α-cristobalite SiO2
functional: DFT (PBE)
remark: doubtful: it includes the strain energy of another functional's geometry
E − E(Ima2): -4.05 meV per atom

trigonal ZnGeN2 (P3m1, No. 156)
functional: PET-OMat-S (machine-learned potential)
E − E(Ima2): -240.5 meV per atom

monoclinic ZnSnN2 (zinc tin nitride) (P21/c, No. 14)
functional: DFT (PBEsol)
remark: doubtful: it includes the strain energy of another functional's geometry
E − E(Ima2): -369.7 meV per atom